Q: What does HSE06 hybrid DFT give for AlPu3 (space group #99) (+3.6% biaxial strain parallel to (001))?
A: The density of states within about 0.4 eV of the Fermi energy is 0.583 states/eV per atom and the largest local magnetic moment (spin contribution) is 4.333 Bohr magnetons.

Task: estimate the vdW-DF3-opt2 result for SnCdLi2S4 (space group #121).
Answer: hole effective mass (harmonic mean over directions) 0.556 m_e

Task: estimate the MACE-MPA-0 (machine-learned potential) result for NiNb5 (space group #65) (-1% [001] uniaxial strain).
Answer: strain energy 0.814 meV/atom and uniaxial stress σ (positive in tension) -1.536 GPa

Task: estimate the r2SCAN meta-GGA result for Ce2FeO4 (space group I4/mmm) (remark: doubtful).
Answer: atomic volume 13.1 Å3/atom

Q: What does mBJ give for YNbO4 (yttrium orthoniobate) (space group #141)?
A: The electron effective mass is 1.25 m_e.

Task: estimate the SevenNet-0+D3(BJ) (machine-learned potential) result for In3Ga4P3Sb4 (space group R3m) (at 2 GPa).
Answer: atomic volume 26.2 Å3/atom

Q: What does r2SCAN+D3(BJ) give for Mo2Ti2SSe7 (space group #156)?
A: The ΔH_f is -0.97 eV per atom.

Q: What does r2SCAN meta-GGA give for HfZrTi2O8 (space group Cm)?
A: The ΔH_f is -3.56 eV per atom.

Q: What does DFT (PBEsol) give for ZrNbInC (space group P-3m1)?
A: The ΔH_f is -0.64 eV per atom.

Q: What does r2SCAN-L give for InAu2Zr3 (space group #123)?
A: The ΔH_f is -0.42 eV per atom.

Task: estimate the HSE06 hybrid DFT result for Bi2GeO5 (space group #36) (-3% biaxial strain parallel to (001)).
Answer: calculated band gap 3.52 eV
In experiments on Bi2GeO5 (orthorhombic, Cmc21), the optical gap is 3.35 eV (powder, nanostructure, from absorption edge near 370 nm, nanosheet microflowers, UV-vis diffuse reflectance).

Task: estimate the DFT (PBEsol) result for ZnSe (zinc monoselenide) (space group #194).
Answer: bulk elastic modulus 82 GPa
In experiments on ZnSe (F-43m), the bulk modulus is 64 GPa.

Q: What does r2SCAN meta-GGA give for K2IrF6 (potassium hexafluoroiridate(IV)) (space group #164)?
A: The magnetic moment is 0.11 μB per atom.

Task: estimate the DFT (PBEsol) result for Al2Pt4MnCr (space group #123) (remark: not the ground state; without LO-TO splitting).
Answer: highest-frequency Γ mode without LO–TO splitting 321 cm⁻¹

Q: What does DFT (PBEsol) give for RbYbSe2 (space group R-3m) (+0.5% biaxial strain in the (0001) plane) (remark: doubtful: two programs disagree under PBEsol)?
A: The atomic volume is 29.8 Å3/atom.

Q: What does MACE-MPA-0 (machine-learned potential) give for AlScZnSeTe3 (space group #1)?
A: The bulk elastic modulus is 27 GPa.

Q: What does revTPSS give for NiZn2Li3Na3O6 (space group #157) (remark: doubtful: it includes the strain energy of another functional's geometry)?
A: The ΔH_f is -1.38 eV per atom.

Task: estimate the DFT (PBEsol) result for Y3SnN (space group Pm-3m).
Answer: calculated band gap 0.00 eV

Q: What does HSE06 hybrid DFT give for PdAu2Al4 (space group R-3m) (remark: doubtful: it includes the strain energy of another functional's geometry)?
A: The ΔH_f is -0.47 eV per atom.

Q: What does vdW-DF-cx give for MnHf2 (space group #139)?
A: The Θ_D (elastic) is 225.8 K.

Q: What does PBEsol+DMFT give for NiSrS2O (space group #63)?
A: The calculated band gap is 0.00 eV.

Q: What does sX-LDA give for SbInF6 (space group #148) (remark: doubtful: it relaxed to a cell whose proportions differ from the given one's by over 8%)?
A: The electron effective mass is 0.50 m_e.

Task: estimate the HSE06 hybrid DFT result for ordered Hf0.75Zr0.25O2 (space group #8).
Answer: mass density 10.66 g/cm^3, average nearest-neighbor distance 2.125 Å, length of lattice vector a 11.03 Å, lattice parameter b 6.614 Å, lattice constant c 8.480 Å and conventional unit cell angle β 130.5 deg

Q: What does HISS give for Co4Ge (space group #15) (NM calculation)?
A: The calculated band gap is 0.00 eV.

Q: What does MS2 give for Al5CoIr4 (space group #123) (+1.2% biaxial strain parallel to (001))?
A: The density of states within about 0.2 eV of the Fermi energy is 0.178 states/eV per atom, the spin polarization near the Fermi level is 25.32 % and the largest local magnetic moment (spin contribution) is 0.797 Bohr magnetons.

Q: What does DFT-LDA give for Ni2Ir2Ge3Si (space group #6)?
A: The density of states within about 0.2 eV of the Fermi energy is 0.273 states/eV per atom.

Q: What does PBEsol+U give for NiCaF6 (space group #148) (+2.4% biaxial strain parallel to (11-20))?
A: The atomic volume is 12.6 Å3/atom.

Q: What does BEEF-vdW give for SnFeTh2N2As2 (space group #115)?
A: The magnetic moment is 0.25 μB per atom.

Task: estimate the SevenNet-0 (machine-learned potential) result for Cd3AuSr4 (space group #25).
Answer: bulk elastic modulus 25 GPa

Task: estimate the SevenNet-0 (machine-learned potential) result for AlIn6Sb7 (space group #160) (-0.75% [1-100] uniaxial strain).
Answer: atomic volume 35.5 Å3/atom

Q: What does DFT (PBEsol) give for Sb2O3 (antimony sesquioxide) (space group #186) (at 12 GPa)?
A: The hole effective mass (harmonic mean over directions) is 0.665 m_e.

Task: estimate the MACE-MPA-0 (machine-learned potential) result for NaSbS2 (sodium metathioantimonite) (space group #15).
Answer: bulk elastic modulus 22 GPa